First-principles data

crystal & system & method & remark & result \\
\hline
*SiHCl3 → *SiHCl2 + *Cl over Mo(111) & - & optB88-vdW//rev-vdW-DF2 & the same calculation in rev-vdW-DF2 missed its lab check; it probably has a faster way to split; the saddle is mainly another motion than the bond's breaking & energy barrier for the surface reaction from the adsorbed initial state 0.18 eV; transition-state energy referenced to the vapor-phase reactant -0.59 eV \\
Li-Hf co-doped wurtzite AlN with 2.08% Li and 4.17% Hf on the cation sites & σ = 0, single SQS configuration, Al45Hf2LiN48 & r²SCAN+rVV10 & this method missed its lab check & squared thickness-mode coupling factor k_t² 9.1 % \\
(101) surface of α-cristobalite SiO2 with a single-silanol density of 4.9 nm⁻² & etch step (*O)3Si(SH) + HCl(g) → (*O)3SiCl + H2S(g) (HCl replacing SH), 1.63 nm² surface cell & rev-vdW-DF2//r²SCAN+rVV10 & r2SCAN+rVV10 missed its lab check on barriers; a higher saddle may lie on the way; a lower path may exist; the saddle covers only a later part of the step & forward barrier from the adsorbed state 1.20 eV; transition state energy ETS referenced to the free reactants 0.85 eV; max(E_later − E_earlier) over all pairs of states on the reaction pathway, desorption included 1.21 eV \\
a-InGaZnO4 (low density, 4.75 g/cc) & Zn atom (bonded to 3 O; to 4 O without the defect; 2.64 Å from the defect) at interstitial H (charge -1; as a hydroxyl; nearest metals Zn at 2.6 Å, In at 2.7 Å, Ga at 2.7 Å, Zn at 2.8 Å and Ga at 2.9 Å) & r2SCAN & such values missed their lab check; a learned potential made the glass; metals trap two of the electrons, and in HSE06 such forms are almost never as stable as charge +1; includes a lasting rearrangement of the glass; the sign means little, as η is near 1 & ⁶⁷Zn NMR quadrupolar coupling parameter C_Q -21.9 MHz; η (EFG) 0.97 \\
CoSi2(111) (bare, Si-Co-Si termination) & surface Co atom (bonded to 7 Si, and to C of the adsorbate; 0.3 Å below the adsorbate-free surface's top heavy atom) beside intact adsorbed CO, θ = 0.91 nm⁻² & PBEsol ΔSCF on r²SCAN+rVV10 geometries & its lab check passed, but had no case like this; its calibration, in a metal, may not carry over & Co 2p3/2 XPS peak position on a Fermi-referenced binding-energy scale calibrated with one measured line 779.05 eV \\
aqueous conversion of [RuF(OH)3(H2O)2] (octahedral, triplet) to [RuF(OH)3(H2O)] (trigonal bipyramidal, singlet) & mass-balanced with liquid-phase water & PBE0-D3(BJ)/SMD//B3LYP-D4 with no outer waters & not checked against measurements & standard Gibbs free energy change at 25 °C 7.0 kJ mol⁻¹ \\
free-standing (001) slab of tetragonal (P42/nmc) Hf0.5Zr0.5O2 with 2 cation layers & indexed with a = 3.6 Å, b = 3.6 Å, c = 5.2 Å, Hf and Zr on alternating planes, each surface with 2 × (2 F in place of one O) per 26 Å² & PBEsol on r²SCAN+rVV10 geometries & not checked against measurements & energy of the parent bulk crystal relative to the bulk monoclinic (P21/c) phase 106.7 meV per cation \\
clean Si(001)-2×1 & band of the symmetric Si-H stretch of SiH2 bonded to two Si (one mode per cell) at the reacting site after the step SiH2(g) → SiH2* (at the two atoms of one dimer (bare Si and bare Si)), 2.4 nm² cell & r²SCAN+rVV10 & the product may have lower forms & harmonic normal-mode frequency 2198 cm⁻¹; anharmonicity-corrected wavenumber (Morse model) 2119 cm⁻¹; harmonic frequency with H replaced by D 1571 cm⁻¹ \\